Na2PbMgF6 [R3] by r2SCAN shifted to the HSE06 gap + spin-orbit coupling -> photon energy at which the direct absorption coefficient reaches 1 μm⁻¹ 5.77 eV, calculated absorption onset relative to the band gap 0.02 eV, photon energy at which the direct absorption coefficient reaches 10 μm⁻¹ 5.91 eV, 589 nm absorption coefficient due to k-conserving transitions 0.00 per μm, theoretical maximum power conversion efficiency of a 0.5 μm thick solar cell from direct absorption 0.0 %
Sr2FeInO5 [Cmc2_1] by r2SCAN+U -> number of 2p electrons per oxygen atom in filled states 5.2, band center ε_2p − E_VBM of occupied O states -1.67 eV
Ni14AlSb [P4/mmm] by r²SCAN -> worst-axis ρ0λ 12.3 ×10⁻¹⁶ Ω m², current spin polarisation P 36 %
Tb3Ga2 [I4/mcm] by r²SCAN (remark: 4f levels left out) -> calculated bandgap energy 0.00 eV
Tl3CeBi2Se6 [C2/m] by r2SCAN+rVV10 -> total magnetic moment per atom 0.08 μB/atom
Ti2VPt9 [P4/mmm] by r²SCAN -> saturation magnetisation μ_0M_s 0.12 T, spin polarisation P(EF) 40 %
Pu2HCl8 [P-1] by r2SCAN+U -> calculated Eg (direct) 0.29 eV, calculated band gap in the presence of spin-orbit coupling 0.22 eV
La2Pd6B [P-3m1] by r²SCAN -> reflectivity (450 nm) 46 %, reflectivity (550 nm) 51 %, reflectivity (633 nm) 46 %, reflectivity (650 nm) 45 %
Y2Pt4GaGe3 [P-4m2] by r²SCAN -> worst-axis ρ0λ 27.6 ×10⁻¹⁶ Ω m²
W4Mo3 [C2/m] by r²SCAN -> closest Mo–Mo contact distance 2.73 Å, distance between the nearest tungsten and molybdenum atoms 2.73 Å
Y2CoSi [P2_1/m] by r²SCAN -> mean Y Bader volume 17.0 Å3, mean Co Bader volume 24.0 Å3, mean Si Bader volume 28.1 Å3
Ba2PaWO6 [Fm-3m] by r2SCAN+U -> modulus of the W atomic spin moment with SO coupling 1.38 μB
Mn2Pt9Cu [P4/mmm] by r²SCAN -> calculated band gap in the presence of spin-orbit coupling 0.00 eV
VRh2 [Pnma] by r²SCAN -> V 3d PDOS at EF (states/eV/V atom) 0.86, Rh 4d PDOS at EF (states/eV/Rh atom) 0.64
C4H14N2O10Te2V2 [P2_1/c] by HSE -> calculated bandgap energy 4.30 eV
LiV4O10 [P1] by r2SCAN+U -> calculated bandgap energy 0.83 eV
Sr2AgSi3 [Fmmm] by r²SCAN (remark: metallic, and in good metals electrons carry most of the heat) -> Pugh's ductility index (B/G) 1.32, speed of sound (longitudinal) 5.43 km/s, transverse sound velocity 3.34 km/s, mean acoustic wave velocity 3.68 km/s, Debye temperature (ΘD) 381 K, κph,min 0.81 W/(m·K)
ScRh4ZnIn2 [P4/mmm] by r²SCAN -> plasma frequency 3.63 eV, Fermi-surface rms average of vF 6.81 ×10⁵ m/s, figure of merit ρ0λ 27.7 ×10⁻¹⁶ Ω m², minimum plasma frequency 3.56 eV, largest principal value of ωp 3.66 eV, figure of merit ρλ along the optimal transport axis 27.5 ×10⁻¹⁶ Ω m²
RbKHgZnAs2 [P3m1] by r2SCAN+rVV10 -> mean net atomic charge of Rb from Bader analysis 0.76 e, mean net atomic charge of K from Bader analysis 0.78 e, mean net atomic charge of Hg from Bader analysis -0.14 e, mean net atomic charge of Zn from Bader analysis 0.36 e, mean net atomic charge of As from Bader analysis -0.88 e
LaZn3N3 [P6_3/mmc] by r²SCAN -> splitting of the top two valence bands 0.00 eV
Zr2Co2Sn [P4/mbm] by r²SCAN (remark: metallic, and in good metals electrons carry most of the heat) -> Pugh's ductility index (B/G) 1.82, speed of sound (longitudinal) 5.34 km/s, transverse sound velocity 3.01 km/s, mean acoustic wave velocity 3.35 km/s, Debye temperature (ΘD) 385 K, κph,min 0.94 W/(m·K)
tin ditelluride (SnTe2) [P-3m1] by r2SCAN+rVV10 -> mean energy of the filled tellurium 5p states measured from the Fermi level -2.20 eV
C4H4CdCl2N6 [C2/c] by r2SCAN+rVV10 -> in-plane conduction-band effective mass 6.3 m₀, electron effective mass for density of states calculations 4.9 m₀, effective density of states at the conduction band edge at room temperature 2.7e+20 cm^-3, CB1–CB2 separation 0.00 eV, mh 3.9 m₀, in-plane hole effective mass m*h,∥ 2.6 m₀
CaYCuS3 [Cmcm] by r²SCAN -> atomic volume 20.6 Å³ per atom
Cs2CdHfTe4 [Fddd] by r2SCAN+rVV10 -> mean Cs Bader volume 42.0 Å3, mean Cd Bader volume 23.7 Å3, mean Hf Bader volume 17.5 Å3, mean Te Bader volume 53.7 Å3
cubic Laves phase SrPd2 by r²SCAN -> lightness (L*) 81, CIELAB red-green coordinate a* -5, colour coordinate b* 12, CIELAB chroma C* 13
NaSr3Gd(PO4)3F [P-3] by r²SCAN -> total magnetic moment per atom 0.33 μB/atom
Sc2TiAuO [P4/mmm] by r²SCAN -> Sc 3d PDOS at EF (states/eV/Sc atom) 0.36, Ti 3d PDOS at EF (states/eV/Ti atom) 0.71, Au 5d PDOS at EF (states/eV/Au atom) 0.085, O 2p PDOS at EF (states/eV/O atom) 0.019
Zr2Pt2GaSb [I-42d] by r²SCAN -> in-plane (ab) electron effective mass 1.1 m₀, electron mass parallel to the c-axis 1.0 m₀
LaSnGe2 [P4/mmm] by r²SCAN -> distance between the nearest lanthanum and germanium atoms 3.19 Å, distance between the nearest tin and germanium atoms 3.19 Å
Rb2K2CdAs2 [R-3m] by r2SCAN+rVV10 -> G-modulus 6.7 GPa, Young's modulus 17.7 GPa, Poisson ratio 0.32, ρ 3.04 g/cm^3, bulk modulus 16.1 GPa, Ranganathan–Ostoja-Starzewski anisotropy index 1.6
Mg2CoRh5B2 [P4/mbm] by r²SCAN -> principal component of the electric field gradient at the magnesium site -0.42 ×10²¹ V/m², electric field gradient asymmetry η at the magnesium nucleus 0.05, absolute value of the nuclear quadrupole coupling constant of magnesium 2.01 MHz, highest Mg NQR frequency 0.604 MHz, principal component of the electric field gradient at the cobalt site 2.29 ×10²¹ V/m², electric field gradient asymmetry η at the cobalt nucleus 0.00